Calculated properties

* potassium technetium bromide (KTcBr₃) (C2/m, No. 12): r2SCAN+rVV10 electrons per atom (filled shells, K 3p) 6.0, band centre from the valence band top (filled shells, K 3p) -13.97 eV, electrons per atom (filled shells, Tc 4d) 5.9, band centre from the valence band top (filled shells, Tc 4d) -3.06 eV, electrons per atom (filled shells, Br 4p) 5.5, band centre from the valence band top (filled shells, Br 4p) -3.74 eV
* strontium bismuth iridium oxide (SrBi₂IrO₆) (P2₁/c, No. 14): r²SCAN electrons per atom (filled shells, Bi 6s) 1.7, band centre from the valence band top (filled shells, Bi 6s) -9.80 eV, electrons per atom (filled shells, Bi 6p) 1.5, band centre from the valence band top (filled shells, Bi 6p) -4.53 eV, electrons per atom (filled shells, Ir 5d) 6.7, band centre from the valence band top (filled shells, Ir 5d) -3.42 eV
* sodium indium tin selenide (NaInSnSe₄) (I4̄, No. 82): r2SCAN+rVV10 electrons per atom (filled shells, In 5s) 1.0, band centre from the valence band top (filled shells, In 5s) -5.58 eV, electrons per atom (filled shells, In 5p) 1.6, electrons per atom (filled shells, Sn 5s) 1.2, band centre from the valence band top (filled shells, Sn 5s) -7.38 eV, electrons per atom (filled shells, Sn 5p) 2.1
* YNi4ZnAl2 (R-3m): r²SCAN electrons per atom (filled shells, Y 4d) 2.1, band centre from the Fermi level (filled shells, Y 4d) -1.93 eV, electrons per atom (filled shells, Ni 3d) 9.0, band centre from the Fermi level (filled shells, Ni 3d) -1.90 eV, electrons per atom (filled shells, Zn 3d) 9.9, band centre from the Fermi level (filled shells, Zn 3d) -7.55 eV
* MgRhCu2 (I-4m2): r²SCAN electrons per atom (filled shells, Rh 4d) 8.9, band centre from the Fermi level (filled shells, Rh 4d) -2.00 eV, electrons per atom (filled shells, Cu 3d) 9.8, band centre from the Fermi level (filled shells, Cu 3d) -2.73 eV
* barium chromium zirconium oxide (Ba₃Cr₂ZrO₉) (C2, No. 5): r2SCAN+U electrons per atom (filled shells, Ba 5p) 5.9, band centre from the valence band top (filled shells, Ba 5p) -10.52 eV, electrons per atom (filled shells, Cr 3d) 4.0, band centre from the valence band top (filled shells, Cr 3d) -3.07 eV, electrons per atom (filled shells, Zr 4d) 1.9, band centre from the valence band top (filled shells, Zr 4d) -3.39 eV
* Zr2AlGe3 (Amm2): r²SCAN electrons per atom (filled shells, Zr 4d) 3.3, band centre from the Fermi level (filled shells, Zr 4d) -2.31 eV, electrons per atom (filled shells, Al 3p) 2.0, band centre from the Fermi level (filled shells, Al 3p) -3.68 eV, electrons per atom (filled shells, Ge 4s) 1.3, band centre from the Fermi level (filled shells, Ge 4s) -8.71 eV
* CaMnTeO₆ (P3̄1c, No. 163): r2SCAN+U electrons per atom (filled shells, O 2p) 5.0, band centre from the valence band top (filled shells, O 2p) -2.21 eV
* zirconium selenide (ZrSe) (P6₃/mmc, No. 194): r²SCAN electrons per atom (filled shells, Zr 4d) 3.2, band centre from the Fermi level (filled shells, Zr 4d) -2.88 eV, electrons per atom (filled shells, Se 4p) 4.4, band centre from the Fermi level (filled shells, Se 4p) -5.10 eV
* C₉H₂₅NOPbSi₂ (P1̄, No. 2): r2SCAN+rVV10 electrons per atom (filled shells, Pb 6p) 1.1, band centre from the valence band top (filled shells, Pb 6p) -2.20 eV, electrons per atom (filled shells, Si 3p) 1.4, band centre from the valence band top (filled shells, Si 3p) -3.05 eV, electrons per atom (filled shells, C 2p) 3.4, band centre from the valence band top (filled shells, C 2p) -4.22 eV
* manganese palladium telluride (MnPd₂Te₂) (Ibam, No. 72): r²SCAN electrons per atom (filled shells, Mn 3d) 5.5, band centre from the Fermi level (filled shells, Mn 3d) -3.28 eV, electrons per atom (filled shells, Pd 4d) 9.3, band centre from the Fermi level (filled shells, Pd 4d) -2.83 eV, electrons per atom (filled shells, Te 5s) 1.8, band centre from the Fermi level (filled shells, Te 5s) -11.94 eV
* Ti3V3Sn2 (Pmm2): r²SCAN electrons per atom (filled shells, Sn 5p) 3.3, band centre from the Fermi level (filled shells, Sn 5p) -3.27 eV
* chromium zirconium vanadium oxide (CrZrVO₆) (P4₂nm, No. 102): r2SCAN+U electrons per atom (filled shells, Cr 3d) 4.0, band centre from the valence band top (filled shells, Cr 3d) -2.43 eV, electrons per atom (filled shells, Zr 4d) 1.7, band centre from the valence band top (filled shells, Zr 4d) -4.18 eV, electrons per atom (filled shells, V 3d) 2.8, band centre from the valence band top (filled shells, V 3d) -4.48 eV
* manganese rhodium tantalum oxide (MnRhTaO₆) (P4₂nm, No. 102): r2SCAN+U electrons per atom (filled shells, Mn 3d) 4.8, band centre from the valence band top (filled shells, Mn 3d) -4.99 eV, electrons per atom (filled shells, Rh 4d) 7.2, band centre from the valence band top (filled shells, Rh 4d) -2.57 eV, electrons per atom (filled shells, Ta 5d) 2.3, band centre from the valence band top (filled shells, Ta 5d) -5.18 eV
* Tm6Ni2Sn (Immm): r²SCAN electrons per atom (filled shells, Tm 5d) 2.1, band centre from the Fermi level (filled shells, Tm 5d) -1.77 eV, electrons per atom (filled shells, Ni 3d) 8.8, band centre from the Fermi level (filled shells, Ni 3d) -2.22 eV, electrons per atom (filled shells, Sn 5s) 1.3, band centre from the Fermi level (filled shells, Sn 5s) -7.94 eV
* Na₃Cd₂SbS₆ (C2/m, No. 12): r²SCAN electrons per atom (filled shells, Cd 4d) 10, band centre from the valence band top (filled shells, Cd 4d) -7.45 eV, electrons per atom (filled shells, Sb 5s) 1.4, band centre from the valence band top (filled shells, Sb 5s) -10.15 eV, electrons per atom (filled shells, Sb 5p) 2.4, electrons per atom (filled shells, S 3p) 5.0
* YZrBi (I4/mmm): r2SCAN+rVV10 electrons per atom (filled shells, Y 4d) 2.2, band centre from the Fermi level (filled shells, Y 4d) -1.77 eV, electrons per atom (filled shells, Zr 4d) 3.2, band centre from the Fermi level (filled shells, Zr 4d) -1.42 eV, electrons per atom (filled shells, Bi 6s) 1.5, band centre from the Fermi level (filled shells, Bi 6s) -11.53 eV
* LiPdH₂F₈ (P1̄, No. 2): r2SCAN+rVV10 electrons per atom (filled shells, Pd 4d) 7.3, band centre from the valence band top (filled shells, Pd 4d) -4.32 eV, electrons per atom (filled shells, H 1s) 0.3, band centre from the valence band top (filled shells, H 1s) -5.82 eV, electrons per atom (filled shells, F 2p) 5.5, band centre from the valence band top (filled shells, F 2p) -2.41 eV
* copper cobalt iridium sulfide (CuCoIrS₄) (Imma, No. 74): r²SCAN electrons per atom (filled shells, S 3p) 4.5, band centre from the Fermi level (filled shells, S 3p) -4.18 eV
* barium gallium bismuth antimonide (Ba₂GaBiSb) (Pmmn, No. 59): r2SCAN+rVV10 electrons per atom (filled shells, Ba 5p) 6.0, band centre from the Fermi level (filled shells, Ba 5p) -14.12 eV, electrons per atom (filled shells, Ga 4s) 1.4, band centre from the Fermi level (filled shells, Ga 4s) -6.41 eV, electrons per atom (filled shells, Ga 4p) 2.2, electrons per atom (filled shells, Bi 6s) 1.7
* lanthanum sulfide (La₁₀S₁₉) (P4₂/n, No. 86): r²SCAN electrons per atom (filled shells, La 5d) 1.8, electrons per atom (filled shells, La 4f) 0.2, band centre from the valence band top (filled shells, La 4f) -1.78 eV, electrons per atom (filled shells, S 3p) 4.6, band centre from the valence band top (filled shells, S 3p) -2.47 eV
* double antiperovskite Na₆OSI₂: r²SCAN electrons per atom (filled shells, O 2p) 5.4, band centre from the valence band top (filled shells, O 2p) -0.35 eV, electrons per atom (filled shells, S 3p) 5.4, band centre from the valence band top (filled shells, S 3p) -0.25 eV, electrons per atom (filled shells, I 5p) 5.6, band centre from the valence band top (filled shells, I 5p) -2.25 eV
* Hf3Te4 (P63/m): r2SCAN+rVV10 electrons per atom (filled shells, Hf 5d) 3.2, band centre from the Fermi level (filled shells, Hf 5d) -2.89 eV, electrons per atom (filled shells, Te 5s) 1.7, band centre from the Fermi level (filled shells, Te 5s) -12.23 eV, electrons per atom (filled shells, Te 5p) 4.3, band centre from the Fermi level (filled shells, Te 5p) -3.91 eV
* intermetallic HfZr₂In₃ (Cmmm, No. 65): r²SCAN electrons per atom (filled shells, Hf 5d) 3.0, band centre from the Fermi level (filled shells, Hf 5d) -1.74 eV, electrons per atom (filled shells, Zr 4d) 3.2, band centre from the Fermi level (filled shells, Zr 4d) -1.61 eV, electrons per atom (filled shells, In 5s) 1.0, band centre from the Fermi level (filled shells, In 5s) -6.24 eV